First-principles data

LiCH3O3 in Pna21 / PET-OMat-S+D3(BJ) (machine-learned potential) / V/N 9.5 Å³/atom
rhombohedral NbTaLi$_2$O$_6$ in R3, biaxially strained by +2.25% in the (11$\bar{2}$0) plane / DFT (PBE) / directionally averaged hole effective mass (harmonic mean) 1.914 m_0
monoclinic V$_2$BiLiO$_7$ in P2$_1$ / PBE+U / a-axis lattice constant 5.207 angstrom / lattice parameter b 9.224 angstrom / lattice constant c 7.982 angstrom / lattice angle β of the conventional cell 108.6 deg
rhombohedral IrCo$_2$RuSi$_8$ in R3m / PET-OMat-S (machine-learned potential) / E$_f$ -0.41 eV/atom
Sc6InN7 in C2/m / SevenNet-0 (machine-learned potential) / min. optical phonon freq. at Γ (imag. as negative) 129.4 cm⁻¹
trigonal Al$_6$N$_5$Sb in P3m1 / PET-MAD-S 1.6 (machine-learned potential) / E$_f$ -1.26 eV/atom
orthorhombic ordered Sc$_{0.875}$In$_{0.125}$N in Cmmm / PET-MAD-S 1.6 (machine-learned potential) / V/N 11.4 Å³/atom
Ba3B2N4 in P212121 / PET-OMat-S (machine-learned potential) / E$_f$ -1.06 eV/atom
tetragonal PtLa$_2$O$_4$ in I4/mmm / DFT (PBEsol) / E$_f$ -2.59 eV/atom
trigonal CdMnSeTe in P3m1 / PET-OMat-S (machine-learned potential) (remark: without LO-TO splitting) / top zone-centre optical mode 160 cm⁻¹
rhombohedral HgSnS$_2$ in R3m, lattice parameters set to PbHgS$_2$ values / rev-vdW-DF2 / directionally averaged hole effective mass (harmonic mean) 0.841 m_0
orthorhombic ordered Co$_2$Si$_{0.25}$Ge$_{0.75}$ in Imm2, at 16 gigapascals / DFT (LDA) / DOS within ~0.4 eV of E$_F$ 1.059 states/eV per atom
Ba2TiVS6 in P-3m1, +1% biaxial strain in the (0001) plane / DFT (PBE) / magnetization M 0.02 μB per atom
hexagonal AlInO$_3$ in P6$_3$/mmc / DFT (PBEsol) / V/N 10.9 Å³/atom
tetragonal TaTiBa$_2$O$_6$ in P4/mmm, lattice parameters set to Ba$_2$HfTaO$_6$ values / LAK / computed bandgap 0.00 eV
SiGe in Imm2, -0.8% uniaxial strain along [100] / GFN1-xTB (tight binding) (remark: doubtful: the gap is so narrow that the bands may be inverted) / electron effective mass m* 0.32 m_0